Sn2S2SeTe (space group P1, #1), P_S (site 4 of 4), substituted fraction x = 1/8
functional: rVV10
ΔE_sub: 1.20 eV

zinc-blende SiGe(110), H-capped slab of thickness 3.9 Å
functional: optB88-vdW
E_vac − E_CBM: 2.79 eV

AgBiS2(11-20) (space group R-3m, #166), 8.3 Å thin film
functional: DFT (PBEsol)
E_vac − E_VBM: 5.21 eV

4H-Ge (space group P63/mmc), (0001) surface, 19.7 Å film, hydrogen-capped
functional: PET-OMAD-S (machine-learned potential)
surface energy referenced to the bulk and molecular H2: 0.273 J m⁻²

Al2NP (space group P3m1, #156)
functional: DFT (PBEsol)
unit cell dimension a: 3.460 Å
c lattice constant: 5.767 Å

hP12-WB2, neutral V_W, supercell size: 48 atoms
functional: r2SCAN meta-GGA
mean density of states in a window of roughly ±0.4 eV centred on E_F: 0.254 states/eV per atom

AlGa3Sb4 (space group P-43m, #215)
functional: DFT (PBE)
ΔE_f: -0.16 eV/atom

Co5O8 (space group F-43m, #216), Zn_Co (4-fold site), substituted fraction x = 1/10
functional: DFT-LDA
net spin magnetization integrated over the cell: 6.392 Bohr magnetons
largest on-site spin moment: 2.463 Bohr magnetons

Sb2Se3, neutral V_Sb (6-fold site) in a sheet, supercell size: 30 atoms
functional: DFT (PBEsol)
work function φ: 5.21 eV

CsCl-type SrCd
functional: r2SCAN meta-GGA
unit cell dimension a: 4.041 Å
mass per unit volume: 5.033 g cm⁻³
average nearest-neighbor distance: 3.500 Å
shortest interatomic distance: 3.500 Å
experiment: a = 4.011 Å (CsCl type)

Mg4GeSiO8 (space group P3m1, #156), neutral V_O (site 3 of 4), supercell size: 28 atoms
functional: r2SCAN meta-GGA
largest atomic shift in the host crystal: 0.132 Å

CsK3(110) (space group P4/mmm, #123), 11.3 Å thin film
functional: DFT (PBEsol)
work function φ: 2.29 eV